Simulation summary

Task: estimate the HSE06 result for orthorhombic Fe2CrO5 in #63.
Answer: calculated electronic band gap 2.12 eV